{"compound": "Al2NP", "space_group": "No. 156", "system": "+6.75% shear strain between [0001] and [1-100]", "method": "DFT-PBEsol", "remark": "without LO-TO splitting", "highest-frequency Γ mode without LO–TO splitting [1/cm]": 645}